First-principles data

| Compound | Symmetry | Case | measured | Functional | Calculated largest gap near EF [eV] | Calculated HOMO-LUMO gap [eV] |
|---|---|---|---|---|---|---|
| CaWO₄ | I4₁/a, tetragonal | Ca-site Mn (Mn_Ca), dopant: Mn, 25% | - | r2SCAN+rVV10 | 3.929 | 3.929 |
| Ag₂CdGeS₄ | Pmn2₁, orthorhombic | Ge-site Sn (Sn_Ge), 1 out of 4 | undoped Ag2CdGeS4 (orthorhombic): band gap = 2.32 eV | HISS | 2.282 | 2.282 |